DFT results

| Compound | Space group | Case | Method | Result |
|---|---|---|---|---|
| SnWO5 | C2 | +2% uniaxial strain along [010] | PBEsol | volume 12.0 Å³/atom |
| Re1 S2 Te2 W1 | Cm | 4 GPa | r2SCAN+D3(BJ) | density of states within about 0.4 eV of the Fermi level 0.184 states/eV per atom |